Relaxed structures from a DFT study of chd adsorbed on Rh(111) precovered with 9.9 F per nm²

They can include metastable forms and reference structures, such as a clean host or a free molecule. Learned potentials proposed many of the starting structures, and made any amorphous part.

A slab (C6F10H8Rh64), relaxed in rev-vdW-DF2 with the first 32 atoms held:
88
Lattice="10.7803 0 0 -5.3901 9.336 0 0 0 25" pbc="T T F"
Rh 0 1.556 6
Rh 2.695 1.556 6
Rh 5.39 1.556 6
Rh 8.085 1.556 6
Rh -1.347 3.89 6
Rh 1.347 3.89 6
Rh 4.043 3.89 6
Rh 6.738 3.89 6
Rh -2.695 6.224 6
Rh 0 6.224 6
Rh 2.695 6.224 6
Rh 5.39 6.224 6
Rh -4.043 8.558 6
Rh -1.348 8.558 6
Rh 1.348 8.558 6
Rh 4.043 8.558 6
Rh 1.347 0.778 8.2
Rh 4.043 0.778 8.2
Rh 6.738 0.778 8.2
Rh 9.433 0.778 8.2
Rh 0 3.112 8.2
Rh 2.695 3.112 8.2
Rh 5.39 3.112 8.2
Rh 8.085 3.112 8.2
Rh -1.347 5.446 8.2
Rh 1.347 5.446 8.2
Rh 4.043 5.446 8.2
Rh 6.738 5.446 8.2
Rh -2.695 7.78 8.2
Rh 0 7.78 8.2
Rh 2.695 7.78 8.2
Rh 5.39 7.78 8.2
Rh 0 0.016 10.404
Rh 2.696 0.022 10.362
Rh 5.405 0.004 10.384
Rh -1.325 2.324 10.408
Rh 1.361 2.334 10.369
Rh 4.056 2.341 10.399
Rh 6.767 2.306 10.382
Rh 5.394 4.643 10.366
Rh -2.656 4.684 10.368
Rh 0.008 4.676 10.43
Rh 2.671 4.664 10.388
Rh -1.332 7.036 10.387
Rh 1.34 7.013 10.392
Rh 4.027 7.008 10.351
Rh 6.721 7.026 10.367
Rh 2.689 9.325 10.419
Rh 2.726 1.532 12.53
Rh 8.093 1.512 12.545
Rh 5.453 1.57 12.533
Rh 1.345 3.937 12.533
Rh 4.131 3.912 12.548
Rh 6.773 3.892 12.499
Rh -2.716 6.248 12.481
Rh 2.68 6.225 12.525
Rh 5.391 6.187 12.479
Rh 4.047 8.516 12.525
Rh -1.343 8.586 12.483
Rh -0.025 1.526 12.552
Rh -1.409 3.969 12.55
Rh -4.073 8.489 12.557
Rh -0.025 6.241 12.753
Rh 1.37 8.498 12.762
F 0.962 0.639 14.126
F -0.069 3.117 14.083
F 2.71 3.193 14.089
F 3.485 0.231 14.191
F 7.961 4.122 14.21
F 4.918 5.133 14.223
F -3.378 7.111 14.224
F 5.496 1.971 14.424
H 3.076 6.201 14.359
F 4.515 8.189 14.388
F 8.299 1.469 14.455
C -0.42 7.184 14.726
H -1.484 7.409 14.833
C 0.526 8.296 14.809
C 0.019 5.856 14.942
C 1.905 8.035 14.906
H 0.143 9.294 15.034
H -0.747 5.099 15.137
C 2.406 6.647 15.178
H 2.565 8.865 15.157
H 1.713 4.603 15.456
C 1.35 5.63 15.59
H 3.226 6.715 15.915
H 1.16 5.739 16.679

A slab (C6F10H8Rh64), relaxed in rev-vdW-DF2 with the first 32 atoms held:
88
Lattice="10.7803 0 0 -5.3901 9.336 0 0 0 25" pbc="T T F"
Rh 0 1.556 6
Rh 2.695 1.556 6
Rh 5.39 1.556 6
Rh 8.085 1.556 6
Rh -1.347 3.89 6
Rh 1.347 3.89 6
Rh 4.043 3.89 6
Rh 6.738 3.89 6
Rh -2.695 6.224 6
Rh 0 6.224 6
Rh 2.695 6.224 6
Rh 5.39 6.224 6
Rh -4.043 8.558 6
Rh -1.348 8.558 6
Rh 1.348 8.558 6
Rh 4.043 8.558 6
Rh 1.347 0.778 8.2
Rh 4.043 0.778 8.2
Rh 6.738 0.778 8.2
Rh 9.433 0.778 8.2
Rh 0 3.112 8.2
Rh 2.695 3.112 8.2
Rh 5.39 3.112 8.2
Rh 8.085 3.112 8.2
Rh -1.347 5.446 8.2
Rh 1.347 5.446 8.2
Rh 4.043 5.446 8.2
Rh 6.738 5.446 8.2
Rh -2.695 7.78 8.2
Rh 0 7.78 8.2
Rh 2.695 7.78 8.2
Rh 5.39 7.78 8.2
Rh 0.008 0.004 10.393
Rh 8.069 0.02 10.4
Rh -1.355 2.346 10.362
Rh 1.365 2.342 10.36
Rh 4.059 2.327 10.37
Rh 6.723 2.341 10.39
Rh -0.023 4.663 10.377
Rh 2.676 4.669 10.393
Rh 5.367 4.67 10.379
Rh 8.065 4.665 10.359
Rh -1.338 7.013 10.404
Rh 1.336 7.001 10.423
Rh 4.016 7.027 10.384
Rh 6.739 6.995 10.407
Rh -2.697 9.327 10.368
Rh -0.007 9.333 10.42
Rh 0.045 1.548 12.484
Rh 2.715 1.543 12.487
Rh 5.412 1.564 12.541
Rh 8.082 1.559 12.514
Rh -1.381 3.823 12.536
Rh 1.355 3.833 12.54
Rh 4.031 3.861 12.52
Rh 6.692 3.928 12.525
Rh -2.725 6.242 12.503
Rh -0.012 6.28 12.525
Rh 5.387 6.252 12.516
Rh 4.063 8.623 12.523
Rh 2.757 6.284 12.581
Rh 1.348 8.576 12.562
Rh -4.04 8.527 12.741
Rh -1.391 8.581 12.731
F -1.381 5.354 14.049
F 1.346 5.52 14.058
F 8.697 2.517 14.188
F 0.652 2.703 14.197
F 4.191 6.226 14.201
F 3.584 3.539 14.378
F 6.62 4.271 14.418
F 4.063 9.05 14.412
F 5.594 1.641 14.451
F 1.46 8.386 14.471
C 3.038 0.305 14.633
H 3.353 1.364 14.698
C -3.769 9.306 14.743
H 0.904 0.778 14.903
C -1.373 8.653 14.947
C -4.152 7.968 14.987
H -3.259 5.999 15.105
H 5.562 7.776 15.118
H -0.345 8.997 15.085
C -3.213 6.983 15.601
H -1.044 6.675 15.723
C -1.778 7.487 15.793
H -3.669 6.755 16.585
H -1.664 7.881 16.825

A slab (C6F10H8Rh64), relaxed in rev-vdW-DF2 with the first 32 atoms held:
88
Lattice="10.7803 0 0 -5.3901 9.336 0 0 0 25" pbc="T T F"
Rh 0 1.556 6
Rh 2.695 1.556 6
Rh 5.39 1.556 6
Rh 8.085 1.556 6
Rh -1.347 3.89 6
Rh 1.347 3.89 6
Rh 4.043 3.89 6
Rh 6.738 3.89 6
Rh -2.695 6.224 6
Rh 0 6.224 6
Rh 2.695 6.224 6
Rh 5.39 6.224 6
Rh -4.043 8.558 6
Rh -1.348 8.558 6
Rh 1.348 8.558 6
Rh 4.043 8.558 6
Rh 1.347 0.778 8.2
Rh 4.043 0.778 8.2
Rh 6.738 0.778 8.2
Rh 9.433 0.778 8.2
Rh 0 3.112 8.2
Rh 2.695 3.112 8.2
Rh 5.39 3.112 8.2
Rh 8.085 3.112 8.2
Rh -1.347 5.446 8.2
Rh 1.347 5.446 8.2
Rh 4.043 5.446 8.2
Rh 6.738 5.446 8.2
Rh -2.695 7.78 8.2
Rh 0 7.78 8.2
Rh 2.695 7.78 8.2
Rh 5.39 7.78 8.2
Rh 6.738 6.999 10.343
Rh 0.008 -0.001 10.359
Rh -1.339 2.332 10.405
Rh 1.346 2.341 10.377
Rh 4.032 2.317 10.402
Rh 6.741 2.337 10.421
Rh -2.669 4.681 10.402
Rh 0 4.677 10.374
Rh 2.682 4.676 10.383
Rh 5.37 4.681 10.382
Rh -1.332 7.005 10.38
Rh 1.357 6.994 10.404
Rh 4.053 7.013 10.415
Rh -2.709 9.327 10.367
Rh -0.006 9.317 10.395
Rh 2.705 9.324 10.401
Rh 0.017 1.593 12.495
Rh 2.666 1.601 12.528
Rh 8.063 1.621 12.548
Rh 4.004 3.87 12.525
Rh 6.744 3.912 12.511
Rh -2.656 6.219 12.49
Rh 2.715 6.217 12.537
Rh 5.378 6.166 12.541
Rh -1.307 8.519 12.522
Rh 1.342 8.54 12.546
Rh -4.05 8.561 12.482
Rh 4 8.561 12.544
Rh 5.42 1.588 12.564
Rh 1.305 3.943 12.571
Rh 0.006 6.212 12.63
Rh -1.357 3.907 12.755
F 4.146 0.711 14.075
F 9.223 0.732 14.129
F -2.702 7.669 14.089
F 5.375 7.814 14.061
F 1.396 1.219 14.183
F 6.676 1.991 14.225
F 6.242 5.056 14.184
F 3.835 3.619 14.433
F 3.101 6.305 14.428
F 1.317 8.612 14.464
C 0.71 4.433 14.644
C -0.392 3.492 14.742
C 0.362 5.848 14.756
H -0.164 2.434 14.885
H 1.725 4.115 14.943
H 1.213 6.518 14.888
C -1.721 3.945 14.963
H 8.294 3.177 15.115
H -2.88 5.738 15.257
H -1.076 7.246 15.548
C -1.977 5.252 15.647
C -0.777 6.198 15.677
H -2.266 4.972 16.679
H -0.301 6.162 16.681

A slab (C6F10H8Rh64), relaxed in rev-vdW-DF2 with the first 32 atoms held:
88
Lattice="10.7803 0 0 -5.3901 9.336 0 0 0 25" pbc="T T F"
Rh 0 1.556 6
Rh 2.695 1.556 6
Rh 5.39 1.556 6
Rh 8.085 1.556 6
Rh -1.347 3.89 6
Rh 1.347 3.89 6
Rh 4.043 3.89 6
Rh 6.738 3.89 6
Rh -2.695 6.224 6
Rh 0 6.224 6
Rh 2.695 6.224 6
Rh 5.39 6.224 6
Rh -4.043 8.558 6
Rh -1.348 8.558 6
Rh 1.348 8.558 6
Rh 4.043 8.558 6
Rh 1.347 0.778 8.2
Rh 4.043 0.778 8.2
Rh 6.738 0.778 8.2
Rh 9.433 0.778 8.2
Rh 0 3.112 8.2
Rh 2.695 3.112 8.2
Rh 5.39 3.112 8.2
Rh 8.085 3.112 8.2
Rh -1.347 5.446 8.2
Rh 1.347 5.446 8.2
Rh 4.043 5.446 8.2
Rh 6.738 5.446 8.2
Rh -2.695 7.78 8.2
Rh 0 7.78 8.2
Rh 2.695 7.78 8.2
Rh 5.39 7.78 8.2
Rh 5.388 0.009 10.337
Rh -1.342 2.344 10.428
Rh 1.359 2.332 10.383
Rh 4.054 2.35 10.385
Rh 6.734 2.36 10.372
Rh -2.691 4.675 10.429
Rh 0.004 4.686 10.398
Rh 2.694 4.676 10.404
Rh 5.388 4.688 10.416
Rh -1.365 7.014 10.381
Rh 1.354 7.008 10.377
Rh 4.045 6.998 10.408
Rh 6.725 6.999 10.417
Rh -2.694 9.323 10.35
Rh 2.682 9.331 10.378
Rh 5.37 9.327 10.35
Rh -0.017 1.544 12.516
Rh 2.7 1.572 12.485
Rh 5.398 1.596 12.513
Rh 8.093 1.585 12.509
Rh -0.002 6.218 12.486
Rh 2.683 6.231 12.536
Rh -4.076 8.563 12.507
Rh -1.393 8.562 12.517
Rh 1.356 8.552 12.515
Rh 4.024 8.579 12.529
Rh 1.323 3.853 12.594
Rh 4.009 3.896 12.553
Rh 6.738 3.899 12.553
Rh -2.702 6.237 12.554
Rh 5.382 6.235 12.571
Rh -1.319 3.888 12.748
F 1.025 0.484 14.149
F 3.825 0.752 14.112
F 6.821 0.943 14.098
F 0.039 7.672 14.096
F 3.905 8.776 14.437
F 3.864 3.709 14.462
F 6.524 3.721 14.451
F 5.39 6.333 14.458
F 2.545 6.383 14.452
F -2.615 6.491 14.466
C -0.419 4.553 14.737
C 0.946 4.031 14.807
H 1.79 4.743 14.793
H -0.571 5.635 14.823
H 9.24 1.522 14.875
C -1.519 3.709 14.986
H 8.29 4.181 15.138
C 1.168 2.819 15.451
C -1.325 2.341 15.586
H 2.201 2.478 15.569
C 0.081 2.112 16.158
H 0.299 1.043 16.274
H 8.688 2.203 16.365
H 0.136 2.538 17.188

A slab (C6F10H8Rh64), relaxed in rev-vdW-DF2 with the first 32 atoms held:
88
Lattice="10.7803 0 0 -5.3901 9.336 0 0 0 25" pbc="T T F"
Rh 0 1.556 6
Rh 2.695 1.556 6
Rh 5.39 1.556 6
Rh 8.085 1.556 6
Rh -1.347 3.89 6
Rh 1.347 3.89 6
Rh 4.043 3.89 6
Rh 6.738 3.89 6
Rh -2.695 6.224 6
Rh 0 6.224 6
Rh 2.695 6.224 6
Rh 5.39 6.224 6
Rh -4.043 8.558 6
Rh -1.348 8.558 6
Rh 1.348 8.558 6
Rh 4.043 8.558 6
Rh 1.347 0.778 8.2
Rh 4.043 0.778 8.2
Rh 6.738 0.778 8.2
Rh 9.433 0.778 8.2
Rh 0 3.112 8.2
Rh 2.695 3.112 8.2
Rh 5.39 3.112 8.2
Rh 8.085 3.112 8.2
Rh -1.347 5.446 8.2
Rh 1.347 5.446 8.2
Rh 4.043 5.446 8.2
Rh 6.738 5.446 8.2
Rh -2.695 7.78 8.2
Rh 0 7.78 8.2
Rh 2.695 7.78 8.2
Rh 5.39 7.78 8.2
Rh 1.345 2.34 10.333
Rh 2.71 0.007 10.374
Rh 5.398 0.001 10.416
Rh 8.067 0.004 10.408
Rh 10.766 0.008 10.376
Rh 4.046 2.326 10.37
Rh 6.736 2.339 10.39
Rh 9.427 2.327 10.37
Rh -2.681 4.67 10.376
Rh 0.011 4.692 10.372
Rh 2.676 4.689 10.375
Rh 5.372 4.696 10.405
Rh -4.038 7.01 10.421
Rh -1.35 7.008 10.422
Rh 1.34 7.027 10.417
Rh 4.028 7.016 10.401
Rh -0.028 1.55 12.507
Rh 2.716 1.55 12.512
Rh 5.402 1.591 12.544
Rh 8.081 1.582 12.542
Rh -1.351 3.9 12.484
Rh 1.346 3.932 12.51
Rh 4.039 3.887 12.478
Rh 6.746 3.919 12.524
Rh 2.702 6.229 12.544
Rh -4.032 8.558 12.493
Rh 4.045 8.574 12.529
Rh -0.007 6.238 12.557
Rh -1.358 8.567 12.552
Rh 1.346 8.575 12.576
Rh -2.686 6.219 12.707
Rh 5.386 6.204 12.733
F 1.333 0.608 14.102
F -0.071 3.171 14.084
F 2.813 3.191 14.094
H 5.096 7.172 14.202
F 5.271 1.809 14.447
F 8.24 1.769 14.447
F -1.481 8.835 14.447
F 0.04 6.03 14.466
F 2.764 6.054 14.458
F 1.345 8.592 14.46
F 4.169 8.761 14.453
C 6.811 4.27 14.641
C -2.733 5.031 14.685
C 5.565 4.995 14.691
H -1.794 4.486 14.834
H 4.658 4.41 14.878
C -2.746 6.426 14.926
H 6.821 3.221 14.958
C 5.525 6.414 15.06
H -1.793 6.904 15.155
H -3.976 8.138 15.413
C -3.963 7.046 15.54
H 4.626 6.637 15.658
H -3.882 6.876 16.634
